{"formula": "SbTe", "sg": "P-3m1, #164", "xc": "rev-vdW-DF2", "density [g/cm³]": 6.38, "energy above competing phases [meV/atom]": 1, "states at Fermi level [per eV per atom]": 0.02}